crystal; symmetry; system; method; remark; E_f [eV]
6R-TaS2; R3m; neutral Ta vacancy (site 1 of 2), 24-atom cell, S-rich; vdW-DF; doubtful: it includes the strain energy of another functional's geometry; 0.27
MnLiAs; P4/nmm, no. 129; neutral As-on-Mn antisite (AsMn), 24-atom cell, from the pure elements; PET-OMat-S (machine-learned potential); -; 1.21
GaInSc2O6; P-3m1, no. 164; neutral O vacancy (VO) (next to 3 Ga and 1 Sc), 30-atom cell, from the pure elements; PBE; doubtful: it includes the strain energy of another functional's geometry; 4.00
Ge3N4 (germanium nitride); I-43d, no. 220; neutral N vacancy (VN), 28-atom cell, Ge-rich; rev-vdW-DF2; doubtful: it includes the strain energy of another functional's geometry; 2.24